Within r2SCAN+rVV10, a Cl atom (bonded to Mo, and to Cu of the surface; one of 2 alike) of intact adsorbed MoCl5 on clean (111) surface of copper (areal coverage of 1.14 per square nanometer) is found to have an interatomic distance between bonded Cl and Mo atoms of 2.43 Å, an adsorbate–surface Cl–Cu bond length of 2.33 Å and a Δz above the uppermost heavy atom of the adsorbate-free surface of 2.3 Å.

Within r2SCAN+rVV10, a Cl atom (in ClMoO2; bonded to Mo) of the adsorbed product of the step O-H* + MoO2Cl2 → O-MoO2Cl* + HCl on hydroxylated anatase TiO2(001) surface (4.7 terminal OH/nm²) (areal coverage of 0.78 per square nanometer) (remark: the real surface's full reconstruction is left out; the product may have lower forms) is found to have an interatomic distance between bonded Cl and Mo atoms of 2.25 Å and a Δz above the uppermost heavy atom of the adsorbate-free surface of 2.8 Å.

Within r2SCAN+rVV10, a Cl atom (bonded to Mo, and to Ru of the surface; one of 2 alike) of intact adsorbed MoO2Cl2 on Ru(0001) surface with a 1/4 ML p(2×2) oxygen adlayer in hcp hollow sites (areal coverage of 0.99 per square nanometer) (remark: at best metastable, as a reacted form is lower) is found to have an interatomic distance between bonded Cl and Mo atoms of 2.48 Å, an adsorbate–surface Cl–Ru bond length of 2.43 Å and a Δz above the uppermost heavy atom of the adsorbate-free surface of 1.2 Å.

A Cl atom (bonded to Mo; one of 2 alike) of intact adsorbed MoO2Cl2 on O-covered Mo(110) (0.50 ML, threefold sites, 2×1) (areal coverage of 0.89 per square nanometer) was studied in r2SCAN+rVV10 (remark: partly dissociated, with a bond stretched by over 18%), where its interatomic distance between bonded Cl and Mo atoms equals 2.27 Å and its Δz above the uppermost heavy atom of the adsorbate-free surface equals 2.8 Å.

Within r2SCAN+rVV10, a Cl atom (bonded to Mo, and to Si of the surface; one of 2 alike) of intact adsorbed MoCl5 on bare NiSi(010), in the setting Pnma, whose b is the shortest axis (coverage 0.89 per nm²) (remark: the thin slab distorts; the surface is metastable, as it has a lower form; partly dissociated, with a bond stretched by over 18%; at best metastable, as a reacted form is lower) is found to have an interatomic distance between bonded Cl and Mo atoms of 2.65 Å, an adsorbate–surface Cl–Si bond length of 2.21 Å and a Δz above the uppermost heavy atom of the adsorbate-free surface of 2.0 Å.

A Cl atom (in ClMoO2; bonded to Mo) of the adsorbed product of the step O-SiMe3* + MoO2Cl2 → O-MoO2Cl* + SiMe3Cl (earlier: SiMe3(NMe2) binds at O-H and loses NMe2 as HNMe2) on hydroxylated α-cristobalite SiO2(101) (single silanols, 4.9 OH/nm²) (areal coverage of 0.61 per square nanometer) was studied in r2SCAN+rVV10 (remark: the product may have lower forms), where its interatomic distance between bonded Cl and Mo atoms equals 2.28 Å and its Δz above the uppermost heavy atom of the adsorbate-free surface equals 2.5 Å.

A Cl atom (in ClMoO2; bonded to Mo) of the adsorbed product of the step MoO2Cl2 → MoO2Cl* + Cl* on bare AlN (10-10) substrate (areal coverage of 1.08 per square nanometer) was studied in r2SCAN+rVV10 (remark: the product may have lower forms), where its interatomic distance between bonded Cl and Mo atoms equals 2.28 Å and its Δz above the uppermost heavy atom of the adsorbate-free surface equals 3.3 Å.

A Cl atom (bonded to Mo; one of 2 alike) of intact adsorbed MoO2Cl2 on dimerized Si(100) (2×1) fully covered by NH2/H pairs, one per dimer, with the NH2 groups in line along one side of the row (areal coverage of 0.85 per square nanometer) was studied in r2SCAN+rVV10 (remark: at best metastable, as a reacted form is lower), where its interatomic distance between bonded Cl and Mo atoms equals 2.42 Å and its Δz above the uppermost heavy atom of the adsorbate-free surface equals 1.5 Å.